First-principles data

Task: estimate the HSE06 result for monoclinic Pt3Cd2 (C2/m).
Answer: electronic DOS in a window of about ±0.4 eV centered on the Fermi energy 0.418 states/eV per atom